First-principles data

r²SCAN predicts that RuCo₂GeSi₂ (space group #38) (under uniaxial strain of +2% in the [001] direction, other dimensions fixed) has a DOS within ~0.2 eV of EF of 0.229 states/eV per atom, a spin polarization around the Fermi energy of 31.88 %, a largest atomic spin magnetic moment of 1.057 μB, an E_strain of 4.331 meV per atom and a uniaxial tensile stress (negative in compression) of 5.736 GPa.